{"formula": "Ba3Ti2NbO9", "sg": "Cmmm", "xc": "PBEsol", "remark": "doubtful", "electronic density of states near the Fermi level (within about 0.4 eV) [states/eV per atom]": 0.186}
{"formula": "W₂Mo₂Se₃Te₅", "sg": "Pm, #6", "case": "+2.25% shear, axes [100] and [010]", "xc": "PBE+D3(BJ)", "electronic density of states near the Fermi level (within about 0.4 eV) [states/eV per atom]": 0.316, "strain energy Es [meV/atom]": 2.022, "tangential stress [GPa]": 1.253}
{"formula": "Ba₂YCu₃O₈", "sg": "P4/mmm, #123", "xc": "r²SCAN", "electronic density of states near the Fermi level (within about 0.4 eV) [states/eV per atom]": 0.452}
{"formula": "NbZrSi2O8", "sg": "I-4m2", "case": "+2.4% uniaxial strain along [001]", "xc": "PBEsol", "electronic density of states near the Fermi level (within about 0.4 eV) [states/eV per atom]": 0.267, "strain energy Es [meV/atom]": 7.248, "σ_uniaxial (tensile > 0) [GPa]": 8.938}
{"formula": "NbW₃S₈", "sg": "P6̄m2, #187", "case": "under uniaxial strain of +1% in the [0001] direction", "xc": "r²SCAN", "electronic density of states near the Fermi level (within about 0.4 eV) [states/eV per atom]": 0.182}
{"formula": "Mn₃SnO", "sg": "R3̄m, #166", "xc": "LDA", "electronic density of states near the Fermi level (within about 0.4 eV) [states/eV per atom]": 0.911, "highest spin moment of any atom [μB]": 2.780}
{"formula": "Na₂V₃S₆Te", "sg": "P6̄2m, #189", "xc": "LDA", "remark": "doubtful: the average over energy may be far from the value at the Fermi level itself, and can even change the other way", "electronic density of states near the Fermi level (within about 0.4 eV) [states/eV per atom]": 0.392}
{"formula": "CoNiGe₄", "sg": "P4/nmm, #129", "xc": "PBE", "electronic density of states near the Fermi level (within about 0.4 eV) [states/eV per atom]": 0.421}
{"formula": "ZrWSn₂Se₄S₄", "sg": "C2/m, #12", "case": "biaxially strained by +1.5% in the (100) plane, cell otherwise fixed", "xc": "MS2", "remark": "doubtful: the average over energy may be far from the value at the Fermi level itself, and can even change the other way", "electronic density of states near the Fermi level (within about 0.4 eV) [states/eV per atom]": 0.424}
{"formula": "Nb₂Mo₂Ge₃Si₅", "sg": "Amm2, #38", "xc": "revTPSS", "electronic density of states near the Fermi level (within about 0.4 eV) [states/eV per atom]": 0.298}
{"formula": "HfTa₄W₂C₇", "sg": "R3m, #160", "case": "-1.5% equibiaxial strain in (0001)", "xc": "PBEsol", "electronic density of states near the Fermi level (within about 0.4 eV) [states/eV per atom]": 0.324, "strain energy Es [meV/atom]": 9.146, "mean in-plane normal stress in the tension-positive convention [GPa]": -9.286}
{"formula": "Al₂B₄N₅P", "sg": "Cm, #8", "xc": "rev-vdW-DF2", "electronic density of states near the Fermi level (within about 0.4 eV) [states/eV per atom]": 0.086}
{"formula": "Zr₅SnN₆", "sg": "C2/m, #12", "xc": "r²SCAN", "electronic density of states near the Fermi level (within about 0.4 eV) [states/eV per atom]": 0.331}
{"formula": "Sn₂GeSiSe₈", "sg": "Pmmm, #47", "xc": "PBE+D3(BJ)", "electronic density of states near the Fermi level (within about 0.4 eV) [states/eV per atom]": 0.400}
{"formula": "Sn", "sg": "P4/nmm, #129", "case": "under uniaxial strain of -2% in the [001] direction", "xc": "LAK", "electronic density of states near the Fermi level (within about 0.4 eV) [states/eV per atom]": 0.572, "highest zone-center phonon frequency of the computed cell [cm^-1]": 91.01, "σ_uniaxial (tensile > 0) [GPa]": -2.418}
{"formula": "TiVCo₂Si₂", "sg": "Pmn2₁, #31", "xc": "r²SCAN", "electronic density of states near the Fermi level (within about 0.4 eV) [states/eV per atom]": 0.701}
{"formula": "HfZr3N4", "sg": "P-3m1", "case": "P-3m1 order with 25% unlike pairs", "xc": "rSCAN", "electronic density of states near the Fermi level (within about 0.4 eV) [states/eV per atom]": 0.260}
{"formula": "NaSb₃O₉", "sg": "P6/mmm, #191", "xc": "r²SCAN", "electronic density of states near the Fermi level (within about 0.4 eV) [states/eV per atom]": 0.499}
{"formula": "Ru₂CoNiSi₈", "sg": "R3m, #160", "xc": "PBE", "electronic density of states near the Fermi level (within about 0.4 eV) [states/eV per atom]": 0.362}
{"formula": "IrPtO4", "sg": "Pmmm", "case": "-1.5% biaxial strain in the (001) plane, other dimensions held", "xc": "PBE", "electronic density of states near the Fermi level (within about 0.4 eV) [states/eV per atom]": 0.478, "strain energy Es [meV/atom]": 11.19, "mean in-plane normal stress in the tension-positive convention [GPa]": -10.77}
{"formula": "Se₂MoO₉", "sg": "Cmmm, #65", "case": "9 GPa", "xc": "LDA", "electronic density of states near the Fermi level (within about 0.4 eV) [states/eV per atom]": 0.245}
{"formula": "Nb2WMoO8", "sg": "C2/m", "case": "+1.6% biaxial strain in the (100) plane", "xc": "RPBE", "electronic density of states near the Fermi level (within about 0.4 eV) [states/eV per atom]": 0.451, "spin polarization P close to the Fermi level [%]": -6.28, "highest spin moment of any atom [μB]": 1.040}
{"formula": "AuCuSn₂", "sg": "P3m1, #156", "case": "-3.6% equibiaxial strain in (0001)", "xc": "PBEsol", "electronic density of states near the Fermi level (within about 0.4 eV) [states/eV per atom]": 0.336, "mean in-plane normal stress in the tension-positive convention [GPa]": -6.325}
{"formula": "TaSi₅C₃Ge₃", "sg": "Pm, #6", "xc": "PBEsol", "electronic density of states near the Fermi level (within about 0.4 eV) [states/eV per atom]": 0.306}
{"formula": "Zr₃Al₃C₅", "sg": "P6₃/mmc, #194", "xc": "PBE", "electronic density of states near the Fermi level (within about 0.4 eV) [states/eV per atom]": 0.093}
{"formula": "Pt₄Ni₄Ge₃Si₅", "sg": "Pm, #6", "case": "+3.6% strain along the [010] axis, no transverse cell relaxation", "xc": "PBEsol", "electronic density of states near the Fermi level (within about 0.4 eV) [states/eV per atom]": 0.298, "strain energy Es [meV/atom]": 12.13, "σ_uniaxial (tensile > 0) [GPa]": 7.666}
{"formula": "RuCuAl₂", "sg": "Cmmm, #65", "case": "-0.5% equibiaxial strain in (100)", "xc": "optB88-vdW", "electronic density of states near the Fermi level (within about 0.4 eV) [states/eV per atom]": 0.300}
{"formula": "TiV₂MoN₄", "sg": "P3̄m1, #164", "case": "P3̄m1 ordered phase, 18% dissimilar pairs", "xc": "TPSS", "electronic density of states near the Fermi level (within about 0.4 eV) [states/eV per atom]": 0.323}
{"formula": "Nb₂C", "sg": "Pnma, #62", "xc": "LDA", "electronic density of states near the Fermi level (within about 0.4 eV) [states/eV per atom]": 0.458}
{"formula": "Nb5Si3", "sg": "P63/mcm", "xc": "LAK", "electronic density of states near the Fermi level (within about 0.4 eV) [states/eV per atom]": 0.600}
{"formula": "Hf₃CN₂", "sg": "P6₃22, #182", "case": "+0.8% equibiaxial strain in (0001)", "xc": "PBE", "electronic density of states near the Fermi level (within about 0.4 eV) [states/eV per atom]": 0.278}
{"formula": "BaFe2P2I2", "sg": "Immm", "case": "spins ferromagnetic", "xc": "PBEsol", "electronic density of states near the Fermi level (within about 0.4 eV) [states/eV per atom]": 0.560, "spin polarization P close to the Fermi level [%]": -12.85, "highest spin moment of any atom [μB]": 1.209}